Relaxed structures from a DFT study of interstitial Be at the In core of the 90° Shockley partial in InP (F-43m)

They can include metastable forms and reference structures, such as a clean host or a free molecule. Learned potentials proposed many of the starting structures, and made any amorphous part.

The defect in the dipole's cell (BeIn288P288, charge +3, net moment 1 μB), relaxed in r2SCAN:
577
Lattice="20.4103 -20.5032 0.021 22.9027 20.5032 -0.0398 0 0 16.707" pbc="T T T"
P 16.275 -14.083 0.012
In 18.691 -13.228 0.01
In 25.888 -13.186 0.011
P 11.416 -10.665 0.023
P 18.672 -10.667 0.011
P 25.875 -10.645 0.014
In 13.844 -9.81 0.015
In 21.085 -9.814 0.011
In 28.284 -9.828 0.019
P 21.138 -7.256 0.012
P 28.306 -7.276 0.018
P 13.901 -7.239 0.004
In 8.959 -6.358 0.007
In 16.337 -6.396 0.011
In 23.547 -6.393 0.012
In 30.702 -6.429 0.034
P 30.779 -3.865 0.017
P 37.689 -3.925 0.003
P 16.489 -3.837 0.012
P 23.697 -3.834 0.005
In 18.938 -2.985 0.015
In 26.106 -2.961 -0.001
P 19.368 -0.449 0.024
In 21.777 0.449 -0.003
P 36.874 2.942 -0.005
P 22.082 2.995 0.008
P 15.013 3.109 0.015
In 17.394 3.917 0.013
In 24.502 3.872 -0.001
P 24.605 6.427 0.003
P 31.884 6.362 0.042
P 17.449 6.453 0.024
In 12.665 7.275 0
In 19.845 7.295 0.007
In 27.027 7.272 0.005
In 34.305 7.252 -0.005
P 12.652 9.804 0.004
P 19.844 9.842 0.013
P 27.058 9.836 -0.003
In 15.049 10.639 0.045
In 22.242 10.701 -0.004
In 29.476 10.691 0.008
P 22.184 13.258 -0.012
P 29.449 13.262 -0.02
In 17.391 14.033 0.003
In 24.587 14.108 -0.023
In 19.633 17.498 -0.032
In 31.869 3.783 0.116
P 15.005 13.182 0.097
In 14.588 0.595 0.21
In 33.18 -3.084 0.293
P 33.925 -0.613 0.902
In 12.073 0.603 1.469
P 35.997 -0.626 1.741
P 12.748 -3.706 1.947
In 12.671 -6.299 2.044
P 30.045 -0.497 2.014
In 4.755 0.444 2.048
In 25.41 0.448 1.996
In 40.851 0.456 2.02
In 6.757 3.917 2.024
In 23.222 17.517 2.041
P 22.858 20.066 2.001
P 17.622 -17.499 2.085
In 20.027 -16.638 2.084
P 19.908 -14.085 2.093
P 27.091 -14.052 2.084
In 15.025 -13.264 2.104
In 22.309 -13.227 2.09
P 15.036 -10.684 2.109
P 22.283 -10.674 2.097
P 29.461 -10.705 2.102
In 31.86 -9.889 2.105
In 10.214 -9.766 2.114
In 17.461 -9.823 2.103
In 24.679 -9.809 2.102
P 31.843 -7.357 2.105
P 17.521 -7.255 2.109
P 24.719 -7.258 2.1
P 10.232 -7.171 2.095
In 19.948 -6.405 2.104
In 27.122 -6.423 2.099
P 27.227 -3.866 2.087
P 5.221 -3.816 2.091
P 20.108 -3.845 2.109
In 36.509 -3.137 2.105
In 22.534 -2.966 2.092
In 29.622 -3.038 2.102
In 7.644 -2.946 2.1
In 15.28 -2.942 2.076
P 7.231 -0.392 2.068
P 22.972 -0.429 2.06
In 18.277 0.442 2.129
P 4.404 2.988 2.064
P 11.458 3.035 2.053
P 18.51 2.992 2.102
P 25.721 2.995 2.07
In 35.539 3.725 2.081
In 28.174 3.829 2.078
In 20.913 3.865 2.096
In 13.813 3.972 2.068
P 35.505 6.323 2.071
P 21.009 6.419 2.098
P 28.248 6.397 2.086
P 13.853 6.494 2.103
In 30.68 7.242 2.133
In 9.083 7.257 2.061
In 16.262 7.285 2.109
In 23.414 7.287 2.092
P 16.251 9.822 2.128
P 23.438 9.845 2.088
P 30.707 9.827 2.095
In 18.644 10.676 2.102
In 25.849 10.7 2.083
P 18.587 13.225 2.1
P 25.811 13.263 2.07
In 20.973 14.094 2.079
In 28.225 14.12 2.07
P 20.838 16.65 2.056
In 34.224 -6.532 2.231
P 15.886 -0.444 2.151
P 33.032 2.886 2.254
P 34.162 -3.996 2.415
In 32.348 0.418 2.655
P 12.259 -0.435 3.872
P 39.553 -0.434 4.029
In 28.83 0.431 4.048
In 37.073 0.433 3.983
In 11.615 -2.934 4.105
P 3.536 -0.449 4.097
P 26.445 -0.439 4.144
In 1.119 0.443 4.116
P 14.93 3 4.149
P 36.845 2.976 4.149
In 39.28 3.848 4.126
P 24.435 16.652 4.134
In 19.632 17.531 4.129
P 21.222 -17.511 4.171
In 23.608 -16.639 4.163
P 16.271 -14.094 4.187
P 23.502 -14.092 4.179
In 18.688 -13.236 4.179
In 25.888 -13.23 4.177
P 11.419 -10.674 4.195
P 18.673 -10.676 4.188
P 25.854 -10.688 4.187
In 28.255 -9.875 4.186
In 13.83 -9.765 4.183
In 21.086 -9.822 4.186
P 21.139 -7.264 4.19
P 28.252 -7.337 4.188
P 13.859 -7.172 4.168
In 30.662 -6.589 4.2
In 16.316 -6.377 4.192
In 23.545 -6.396 4.187
In 9.021 -6.268 4.185
P 30.64 -4.069 4.175
P 37.699 -3.898 4.206
P 16.442 -3.811 4.197
P 23.687 -3.841 4.183
P 9.05 -3.647 4.172
In 3.932 -2.996 4.166
In 18.915 -2.973 4.189
In 26.096 -2.986 4.175
P 19.412 -0.444 4.212
In 21.837 0.446 4.173
In 14.694 0.45 4.201
In 8.132 0.628 4.204
P 29.36 2.949 4.19
P 22.105 2.996 4.172
P 7.913 3.141 4.158
In 10.325 3.93 4.151
In 17.34 3.855 4.183
In 24.524 3.865 4.161
P 17.416 6.405 4.197
P 24.623 6.426 4.171
P 31.88 6.355 4.245
P 10.282 6.459 4.172
In 34.308 7.239 4.166
In 12.67 7.314 4.185
In 19.819 7.265 4.185
In 27.043 7.283 4.171
P 12.644 9.84 4.192
P 19.831 9.816 4.186
P 27.08 9.853 4.167
In 15.056 10.63 4.222
In 22.229 10.684 4.177
In 29.501 10.725 4.175
P 22.174 13.241 4.166
P 29.502 13.312 4.155
In 17.393 14.052 4.193
In 24.574 14.094 4.155
In 31.852 3.775 4.337
P 15.025 13.163 4.273
In 32.925 -3.121 4.495
P 32.251 -0.633 5.133
In 10.734 0.524 5.625
P 30.174 -0.632 5.957
P 36.121 -0.497 6.134
In 40.783 0.44 6.121
P 22.807 20.066 6.133
In 29.584 -3.125 6.249
In 7.613 -2.974 6.233
P 6.995 -0.453 6.2
In 4.59 0.449 6.21
P 4.365 2.997 6.239
In 13.862 3.904 6.246
P 25.8 13.247 6.243
In 20.967 14.096 6.25
In 28.212 14.095 6.237
P 20.822 16.653 6.222
In 23.207 17.519 6.215
P 17.59 -17.51 6.256
In 20 -16.646 6.253
P 19.894 -14.092 6.269
P 27.08 -14.05 6.281
In 15.065 -13.208 6.276
In 22.296 -13.234 6.266
P 22.275 -10.681 6.276
P 29.456 -10.682 6.284
P 15.046 -10.635 6.274
In 31.858 -9.869 6.308
In 10.216 -9.773 6.283
In 17.475 -9.807 6.276
In 24.672 -9.818 6.272
P 24.708 -7.27 6.277
P 31.845 -7.335 6.313
P 10.23 -7.178 6.276
P 17.526 -7.244 6.275
In 27.114 -6.456 6.281
In 19.953 -6.399 6.278
In 12.669 -6.307 6.282
P 27.193 -3.902 6.274
P 5.195 -3.844 6.251
P 20.105 -3.841 6.275
P 12.74 -3.702 6.295
In 15.267 -2.95 6.307
In 22.533 -2.968 6.272
In 36.503 -3.044 6.278
P 15.781 -0.416 6.317
P 22.944 -0.429 6.285
In 18.231 0.446 6.275
In 25.359 0.463 6.261
P 11.457 2.956 6.309
P 18.517 2.995 6.266
P 25.694 3.006 6.264
In 6.717 3.919 6.262
In 20.928 3.86 6.256
In 28.134 3.857 6.252
In 35.636 3.85 6.28
P 13.839 6.438 6.263
P 21.013 6.416 6.269
P 28.235 6.417 6.268
P 35.555 6.412 6.257
In 9.062 7.286 6.251
In 16.249 7.268 6.283
In 23.42 7.277 6.259
In 30.666 7.265 6.31
P 16.241 9.808 6.309
P 23.438 9.836 6.262
P 30.701 9.841 6.271
In 18.639 10.659 6.273
In 25.849 10.684 6.255
P 18.588 13.206 6.271
In 34.236 -6.522 6.377
P 33.219 2.944 6.435
P 34.188 -3.982 6.492
In 33.843 0.468 6.824
P 10.384 -0.508 8.03
In 29.132 0.438 8.199
In 37.355 0.408 8.168
P 21.196 -17.513 8.342
In 23.58 -16.634 8.346
In 3.936 -3.001 8.343
In 11.282 -2.959 8.309
P 3.442 -0.465 8.278
P 26.644 -0.433 8.271
P 39.743 -0.45 8.268
In 1.029 0.435 8.287
In 8.014 0.457 8.328
P 36.873 2.941 8.347
P 7.875 3.008 8.342
P 29.394 2.979 8.318
In 39.282 3.861 8.322
In 10.198 3.951 8.326
P 10.263 6.461 8.348
In 34.307 7.255 8.35
P 29.435 13.244 8.336
P 22.176 13.257 8.341
In 24.578 14.099 8.331
P 24.433 16.655 8.307
In 19.631 17.498 8.32
P 16.275 -14.083 8.364
P 23.499 -14.084 8.355
In 18.692 -13.228 8.363
In 25.876 -13.183 8.353
P 11.417 -10.659 8.379
P 18.673 -10.668 8.367
P 25.872 -10.644 8.363
In 13.835 -9.778 8.372
In 21.086 -9.815 8.365
In 28.28 -9.828 8.375
P 21.138 -7.256 8.368
P 28.307 -7.277 8.373
P 13.879 -7.192 8.367
In 8.945 -6.39 8.365
In 16.331 -6.393 8.37
In 23.548 -6.392 8.366
In 30.703 -6.43 8.39
P 30.781 -3.867 8.372
P 37.687 -3.926 8.355
P 8.848 -3.819 8.352
P 16.479 -3.829 8.374
P 23.696 -3.833 8.361
In 18.935 -2.979 8.369
In 26.106 -2.96 8.353
P 19.336 -0.438 8.382
In 21.76 0.45 8.356
In 14.914 0.69 8.409
P 22.077 2.995 8.359
P 15.1 3.211 8.357
In 24.5 3.869 8.352
In 17.49 3.98 8.365
P 24.603 6.423 8.357
P 31.885 6.365 8.396
P 17.469 6.5 8.374
In 12.676 7.265 8.358
In 19.869 7.317 8.362
In 27.025 7.266 8.359
P 12.65 9.795 8.361
P 27.053 9.828 8.351
P 19.848 9.857 8.366
In 15.046 10.638 8.4
In 22.246 10.704 8.351
In 29.472 10.677 8.362
In 17.39 14.032 8.356
In 12.216 1.115 8.544
In 31.869 3.784 8.47
P 15.003 13.18 8.451
In 33.183 -3.084 8.648
P 33.93 -0.613 9.257
P 36.003 -0.627 10.096
P 17.614 -17.503 10.439
In 20.017 -16.639 10.441
P 19.906 -14.087 10.448
P 27.063 -14.039 10.435
In 22.305 -13.227 10.448
In 12.657 -6.263 10.431
P 5.179 -3.853 10.447
P 27.228 -3.866 10.44
P 12.715 -3.641 10.383
In 22.53 -2.966 10.446
In 15.258 -2.935 10.431
P 6.909 -0.478 10.375
P 30.049 -0.497 10.367
P 22.947 -0.425 10.425
In 4.532 0.433 10.378
In 25.393 0.448 10.354
In 40.838 0.452 10.383
P 4.344 2.989 10.411
P 11.464 2.985 10.38
P 25.714 2.994 10.426
In 35.541 3.725 10.435
In 28.17 3.827 10.433
In 6.687 3.936 10.403
P 35.507 6.324 10.425
P 28.246 6.396 10.441
In 9.055 7.265 10.442
In 23.413 7.28 10.449
P 23.432 9.838 10.443
In 25.843 10.685 10.439
P 25.793 13.245 10.425
In 20.966 14.089 10.434
In 28.205 14.092 10.428
P 20.828 16.645 10.411
In 23.211 17.514 10.397
P 22.841 20.064 10.374
In 15.026 -13.259 10.455
P 15.035 -10.676 10.454
P 22.282 -10.675 10.45
P 29.455 -10.702 10.463
In 31.859 -9.896 10.463
In 10.216 -9.765 10.473
In 17.462 -9.818 10.458
In 24.678 -9.81 10.454
P 31.844 -7.364 10.46
P 24.72 -7.259 10.452
P 10.23 -7.169 10.455
P 17.518 -7.248 10.466
In 19.947 -6.401 10.458
In 27.122 -6.422 10.453
P 20.102 -3.839 10.464
In 36.511 -3.139 10.46
In 7.592 -2.976 10.459
In 29.623 -3.038 10.455
P 15.784 -0.41 10.508
In 18.225 0.446 10.488
P 18.514 2.995 10.467
In 13.877 3.931 10.466
In 20.922 3.862 10.458
P 21.009 6.416 10.454
P 13.841 6.458 10.462
In 30.679 7.241 10.489
In 16.255 7.273 10.469
P 16.241 9.812 10.484
P 30.707 9.826 10.452
In 18.637 10.669 10.458
P 18.58 13.219 10.455
In 34.224 -6.535 10.586
P 33.034 2.887 10.608
P 34.163 -3.999 10.769
In 32.352 0.419 11.008
In 10.627 0.72 11.455
In 37.076 0.432 12.343
P 39.559 -0.434 12.401
In 28.829 0.43 12.399
In 8.02 0.617 12.357
P 21.207 -17.514 12.531
In 23.592 -16.642 12.533
P 16.273 -14.096 12.536
P 23.495 -14.094 12.538
In 18.69 -13.238 12.536
In 25.877 -13.224 12.544
P 18.675 -10.678 12.54
P 25.849 -10.683 12.542
In 28.249 -9.869 12.546
In 13.833 -9.766 12.532
In 21.087 -9.823 12.541
P 21.14 -7.265 12.541
P 28.251 -7.333 12.543
P 13.862 -7.174 12.523
In 16.312 -6.357 12.546
In 23.546 -6.398 12.539
In 9.022 -6.252 12.541
P 30.641 -4.069 12.527
P 23.687 -3.844 12.534
P 9.048 -3.627 12.522
In 3.917 -2.998 12.527
In 18.906 -2.965 12.544
In 26.095 -2.987 12.526
P 3.5 -0.453 12.512
P 26.444 -0.441 12.493
In 1.096 0.439 12.504
In 21.785 0.444 12.531
P 29.359 2.949 12.544
P 22.096 2.992 12.537
P 36.847 2.975 12.504
P 7.852 3.151 12.505
In 39.282 3.846 12.483
In 24.518 3.86 12.519
P 10.28 6.439 12.528
P 24.621 6.422 12.528
In 34.309 7.238 12.52
In 19.818 7.266 12.541
In 27.041 7.281 12.526
P 12.642 9.822 12.546
P 19.828 9.815 12.541
P 27.08 9.852 12.523
In 22.226 10.682 12.532
In 29.501 10.727 12.532
P 22.168 13.238 12.521
P 29.503 13.314 12.51
In 17.391 14.048 12.55
In 24.569 14.09 12.512
P 24.423 16.646 12.49
In 19.631 17.529 12.488
P 11.421 -10.674 12.551
In 30.661 -6.589 12.553
P 37.698 -3.901 12.562
P 16.43 -3.784 12.553
In 11.609 -2.866 12.587
P 19.339 -0.427 12.589
In 14.687 0.48 12.621
P 14.951 3.013 12.554
In 10.268 3.918 12.609
In 17.358 3.863 12.557
P 17.416 6.409 12.557
P 31.88 6.355 12.6
In 12.673 7.293 12.556
In 15.052 10.621 12.581
P 15.023 13.155 12.628
In 31.851 3.775 12.69
In 32.926 -3.122 12.849
P 12.296 -0.379 12.931
P 32.251 -0.634 13.485
P 30.174 -0.632 14.308
P 36.119 -0.498 14.49
P 7.135 -0.397 14.511
In 40.796 0.441 14.496
P 22.825 20.068 14.536
P 17.594 -17.51 14.616
In 20.006 -16.649 14.62
P 19.897 -14.094 14.628
P 27.081 -14.037 14.638
In 15.068 -13.216 14.625
In 22.299 -13.238 14.63
P 22.275 -10.684 14.632
P 29.458 -10.685 14.634
P 15.051 -10.647 14.618
In 10.213 -9.772 14.637
In 17.475 -9.805 14.625
In 24.671 -9.82 14.631
P 24.708 -7.271 14.631
P 10.228 -7.178 14.628
P 17.528 -7.242 14.62
In 27.112 -6.454 14.636
In 19.954 -6.398 14.627
In 12.676 -6.338 14.649
P 27.192 -3.902 14.626
P 5.209 -3.827 14.602
P 20.105 -3.84 14.623
In 29.583 -3.125 14.6
In 22.532 -2.97 14.623
In 36.503 -3.044 14.633
In 7.622 -2.934 14.58
P 22.937 -0.431 14.622
In 4.703 0.441 14.563
In 25.353 0.461 14.607
P 11.437 2.805 14.603
P 4.376 2.988 14.593
P 18.507 2.982 14.639
P 25.693 3.004 14.619
In 35.635 3.849 14.634
In 6.717 3.932 14.633
In 13.78 3.854 14.641
In 20.914 3.855 14.623
In 28.134 3.856 14.605
P 13.826 6.4 14.628
P 21.009 6.412 14.625
P 28.235 6.416 14.623
P 35.556 6.41 14.61
In 16.231 7.244 14.649
In 9.069 7.282 14.62
In 23.415 7.277 14.614
P 23.439 9.836 14.615
P 30.7 9.841 14.627
In 18.632 10.65 14.63
In 25.85 10.69 14.61
P 18.587 13.199 14.627
P 25.807 13.254 14.596
In 20.965 14.094 14.606
In 28.22 14.112 14.592
P 20.825 16.652 14.579
In 23.21 17.519 14.576
In 31.858 -9.869 14.66
P 31.845 -7.335 14.664
In 34.236 -6.523 14.731
P 12.769 -3.762 14.683
In 15.261 -2.911 14.675
In 18.154 0.438 14.689
Be 11.492 0.641 14.652
In 30.665 7.265 14.665
P 16.236 9.79 14.666
P 34.188 -3.982 14.846
P 15.7 -0.373 14.788
P 33.219 2.944 14.788
In 33.84 0.468 15.177
P 10.652 -0.37 16.326
In 29.133 0.437 16.549
In 37.351 0.41 16.524
In 11.291 -2.869 16.617
P 39.736 -0.451 16.628
P 26.646 -0.434 16.615
In 8.271 0.487 16.613
P 21.224 -17.514 16.703
In 23.612 -16.646 16.708
P 23.512 -14.091 16.714
P 8.873 -3.786 16.691
In 3.961 -2.983 16.697
P 3.576 -0.433 16.671
In 1.125 0.437 16.661
P 7.946 3.027 16.669
P 29.395 2.978 16.67
In 10.326 3.882 16.651
In 39.284 3.861 16.678
P 10.277 6.421 16.681
P 24.456 16.668 16.661
